PET-OMat-S (machine-learned potential) gives Cu2Si in Immm a VRH shear modulus G of 33.65 GPa, a Young's modulus (Voigt–Reuss–Hill average) of 92.97 GPa, an isotropic Poisson ratio (VRH) of 0.381, a vL (polycrystal) of 5.005 km/s, a polycrystalline transverse sound velocity of 2.192 km/s and an elastic-constant Debye temperature TD of 319.6 K.

Stillinger-Weber (force field) gives Zn8Se5Te3 in P3m1 a VRH shear modulus G of 31.40 GPa, a Young's modulus (Voigt–Reuss–Hill average) of 82.77 GPa, a C11 of 139.6 GPa, a C12 of 65.09 GPa, a C13 of 45.82 GPa and a C33 of 103.4 GPa.